Computed values

According to DFT-r2SCAN, LaRuGa (#129) has a nearest neighbours (Ru–Ga) of 2.56 Å and a nearest neighbours (La–Ru) of 2.99 Å.

According to DFT-r2SCAN, PaCoP (P-3m1) has a formation energy of -1.1 eV/atom.

According to r2SCAN shifted to the HSE06 gap, Ba2AlOsO6 (Fm-3m) has a direct absorption at 589 nm of 0.00 per μm and an efficiency of an ideal solar cell 0.5 μm thick by direct absorption of 7.7 %.

According to r2SCAN+rVV10, Cs$_2$PaBr$_5$Cl (#107) has a mean electron effective mass of 7.90 m_e.

At the DFT-r2SCAN level, CuAu$_6$Al (#139) shows a mean interband ε2 from 800 to 2500 nm of 40.

According to DFT-r2SCAN, La$_6$PtAg (#139) has an electrons per atom (filled shells, La 5d) of 2.2, a band centre from the Fermi level (filled shells, La 5d) of -1.24 eV, an electrons per atom (filled shells, La 4f) of 0.1, a band centre from the Fermi level (filled shells, La 4f) of -1.09 eV, an electrons per atom (filled shells, Pt 5d) of 8.9 and a band centre from the Fermi level (filled shells, Pt 5d) of -3.20 eV.

At the DFT-r2SCAN level, Y$_4$Ag$_2$GaAl (#166) shows a unscreened plasma energy of free electrons of 2.78 eV, a lowest plasmon of 5.11 eV, a plasmonic quality −ε1/ε2 at 633 nm of 0.07, a sunlight absorbed by an opaque piece of 48 %, a daylight through a 10 nm film of 30 % and a width of hyperbolic range of 0.00 eV.

According to r2SCAN+rVV10, CuTcBr6 (C2/m) has a calculated least direct gap of 0.34 eV.

According to r2SCAN+rVV10, La$_3$SiTe$_2$ (#71) has a mean Bader basin volume (La) of 24.4 Å³, a mean Bader basin volume (Si) of 38.6 Å³ and a mean Bader basin volume (Te) of 42.3 Å³.

According to DFT-r2SCAN, Li$_3$RhF$_6$ (#148) has a formation energy of -2.6 eV/atom.

According to r2SCAN+U shifted to the HSE06 gap, CaMnO2 (Fd-3m) has a refractive index at long wavelengths of 1.94, an electronic permittivity of 3.75, a refractive index at 589 nm of 1.97, a Abbe number of 35, an onset of direct absorption at 1 per μm of 4.48 eV and a calculated onset above band gap of 0.58 eV.

At the DFT-r2SCAN level, half-Heusler DyPtSb shows a volume of 24 Å³/atom.